{"compound": "amorphous InGaZnO4 with a low mass density of 5.53 g cm⁻³", "system": "O atom (bonded to 2 In and 1 Zn; 3.93 Å from the defect) at an O vacancy holding one H (charge -1; as H on metal; the missing O was bonded to 2 In and 1 Zn; nearest metals In at 2.0 Å, In at 2.1 Å, Zn at 2.7 Å, Zn at 3.5 Å and In at 3.6 Å)", "method": "r2SCAN", "remark": "not checked against measurements; a learned potential made the glass; it may ionize in a larger cell; metals trap two of the electrons, and in HSE06 such forms are almost never as stable as charge +1; without the cell's charged background, about 0.2 eV higher per unit of positive charge; with the core hole its sign may differ", "initial-state O 1s binding-energy shift (relative to its element's mean in the defect-free film) [eV]": -0.51, "initial-state O 1s binding-energy shift (relative to the same atom without the defect) [eV]": 0.12}